Bi2O2Te [I4/mmm] | r2SCAN+rVV10 | elongation of the equilibrium morphology: 1 | flatness of the equilibrium crystal shape: 1.069 | largest {hkl} Wulff area fraction: 30 % | area-averaged γ of the equilibrium crystal shape (ECS): 0.61 J/m² | energy of formation of a 5 nm nanocrystal: -0.923 eV per atom | sphericity of the equilibrium crystal shape: 0.97
ordered PbZr0.5Ti0.5O3 [P4mm], sulfur interstitial | DFT (r2SCAN) (remark: with one O atom pushed out of its site) | binding energy (BE) of one additional S atom: -2.88 eV | partial atomic volume of a single added S atom: 17.4 Å3
NdSb3Se6 [P21/m], antimony vacancy | the study of a defect in HSE06 (with r2SCAN+rVV10's lattice and size correction) (remark: 4f levels left out) | HSE06 donor ionization energy: 0.79 eV | defect acceptor ionization energy E_A − E_V calculated with HSE06: 0.35 eV
Ta7S12 [C2/m] | r2SCAN+D4 (remark: the magnetic order is undecided) | net magnetic moment μ: 0.0 μB per atom
D03 CoFe3 | DFT (r2SCAN) | atomic volume: 11 A^3/atom
BiEr7Na24Br48 [P-1] | DFT (r2SCAN) | r2SCAN high-frequency relative permittivity: 3.15
OsRe [P-6m2] | DFT (r2SCAN) | formation energy per atom: -0.1 eV per atom
GaSc3O6 [Ia-3], carriers: electrons | hybrid DFT (HSE06) | minimum direct CB1–CB2 splitting near the CBM (HSE06, up to 5 eV): 1.33 eV